r2SCAN meta-GGA run on La2MgRh4Bi3 (P-4m2) finished: mean atoms-in-molecules (AIM) basin volume for La = 23.3 Å^3, mean atoms-in-molecules (AIM) basin volume for Mg = 6.6 Å^3, mean atoms-in-molecules (AIM) basin volume for Rh = 23.9 Å^3, mean atoms-in-molecules (AIM) basin volume for Bi = 25.5 Å^3
r2SCAN+rVV10 run on monoclinic GeMoTe6 (C2/m, No. 12) finished: mean atoms-in-molecules (AIM) basin volume for Ge = 18.1 Å^3, mean atoms-in-molecules (AIM) basin volume for Mo = 15.9 Å^3, mean atoms-in-molecules (AIM) basin volume for Te = 32.8 Å^3
r2SCAN+rVV10 run on orthorhombic rubidium lanthanum manganese sulfide RbLaMnS3 (Cmcm, No. 63) finished: mean atoms-in-molecules (AIM) basin volume for Rb = 28.7 Å^3, mean atoms-in-molecules (AIM) basin volume for La = 21.1 Å^3, mean atoms-in-molecules (AIM) basin volume for Mn = 13.6 Å^3, mean atoms-in-molecules (AIM) basin volume for S = 35.1 Å^3
r2SCAN meta-GGA run on tetragonal intermetallic Pd5AgBi2 (I4/mmm, No. 139) finished: mean atoms-in-molecules (AIM) basin volume for Pd = 17.5 Å^3, mean atoms-in-molecules (AIM) basin volume for Ag = 17.0 Å^3, mean atoms-in-molecules (AIM) basin volume for Bi = 20.0 Å^3
r2SCAN meta-GGA run on monoclinic niobium manganese gallium carbide Nb2Mn4Ga3C3 (C2/c, No. 15) finished: mean atoms-in-molecules (AIM) basin volume for Nb = 13.3 Å^3, mean atoms-in-molecules (AIM) basin volume for Mn = 10.1 Å^3, mean atoms-in-molecules (AIM) basin volume for Ga = 16.9 Å^3, mean atoms-in-molecules (AIM) basin volume for C = 10.4 Å^3
r2SCAN+rVV10 run on monoclinic sodium calcium cerium bromide Na2CaCeBr8 (P2/m, No. 10) finished: mean atoms-in-molecules (AIM) basin volume for Na = 9.6 Å^3, mean atoms-in-molecules (AIM) basin volume for Ca = 14.0 Å^3, mean atoms-in-molecules (AIM) basin volume for Ce = 18.8 Å^3, mean atoms-in-molecules (AIM) basin volume for Br = 41.5 Å^3
r2SCAN+rVV10 run on orthorhombic barium cerium mercury selenide Ba2CeHgSe5 (Cmc2_1, No. 36) finished: mean atoms-in-molecules (AIM) basin volume for Ba = 27.1 Å^3, mean atoms-in-molecules (AIM) basin volume for Ce = 19.8 Å^3, mean atoms-in-molecules (AIM) basin volume for Hg = 25.5 Å^3, mean atoms-in-molecules (AIM) basin volume for Se = 33.8 Å^3
r2SCAN meta-GGA run on tetragonal intermetallic InGa2 (I4/mmm, No. 139) finished: mean atoms-in-molecules (AIM) basin volume for In = 23.0 Å^3, mean atoms-in-molecules (AIM) basin volume for Ga = 19.6 Å^3
r2SCAN meta-GGA run on monoclinic YScO2S (P2_1/m, No. 11) finished: mean atoms-in-molecules (AIM) basin volume for Y = 13.2 Å^3, mean atoms-in-molecules (AIM) basin volume for Sc = 9.8 Å^3, mean atoms-in-molecules (AIM) basin volume for O = 13.6 Å^3, mean atoms-in-molecules (AIM) basin volume for S = 33.1 Å^3
r2SCAN+rVV10 run on rhombohedral NaGe3SbTe5 (R3m, No. 160) finished: mean atoms-in-molecules (AIM) basin volume for Na = 10.2 Å^3, mean atoms-in-molecules (AIM) basin volume for Ge = 20.7 Å^3, mean atoms-in-molecules (AIM) basin volume for Sb = 24.7 Å^3, mean atoms-in-molecules (AIM) basin volume for Te = 37.5 Å^3
r2SCAN meta-GGA run on tetragonal intermetallic Mn2Au6Ga (P4_2/mnm, No. 136) finished: mean atoms-in-molecules (AIM) basin volume for Mn = 10.9 Å^3, mean atoms-in-molecules (AIM) basin volume for Au = 19.5 Å^3, mean atoms-in-molecules (AIM) basin volume for Ga = 12.1 Å^3
r2SCAN meta-GGA run on monoclinic SrPdGeO5 (C2/c, No. 15) finished: mean atoms-in-molecules (AIM) basin volume for Sr = 16.0 Å^3, mean atoms-in-molecules (AIM) basin volume for Pd = 11.1 Å^3, mean atoms-in-molecules (AIM) basin volume for Ge = 8.0 Å^3, mean atoms-in-molecules (AIM) basin volume for O = 13.4 Å^3